Simulation summary

Pd2Cu3In (P-62m) / r²SCAN / resistivity at 300 K 5.8 μΩ cm
Mg2Ru2P (P4/mbm) / PET-OMat-S (machine-learned potential) / bulk modulus 128 GPa